First-principles data

r²SCAN+rVV10 run on film of Pt (111) [Fm-3m] on CaS (100) [Fm-3m], coincidence cell 2 finished: shortest distance across the interface = 2.40 Å, dipole potential step across the interface = 2.57 eV